First-principles data

Calculations on a neutral Zn vacancy (site 4 of 4) in Hf3ScZn8 (space group P3m1, no. 156) (36 atoms/cell) with PBEsol yield a DOS within ~0.4 eV of EF of 0.905 states/eV per atom. Calculations on Be4FeRu3Si4 (space group Imm2, no. 44) with PBEsol (remark: doubtful: it relaxed to a cell whose proportions differ from the given one's by over 8%) yield a DOS within ~0.4 eV of EF of 0.131 states/eV per atom and an enthalpy of mixing ΔH_mix from the I4mm end members BeRuSi and BeFeSi of 17.48 meV/atom. Calculations on Sn-site In in Sb2SnZr5 (space group C2/c, no. 15) (on 1 of 4 sublattice sites) with r2SCAN yield a lattice parameter a of 12.57 Å, a unit-cell parameter b of 11.22 Å, a lattice constant c of 5.671 Å, an average of the 10 shortest interatomic distances from the doping site of 2.963 Å and a relative change in volume per atom of 0.015 %. Calculations on Ta substituting for Hf (6-fold site) in Hf2Rh (space group Fd-3m) (1 in 16) with rVV10 yield a DOS within ~0.4 eV of EF of 0.960 states/eV per atom.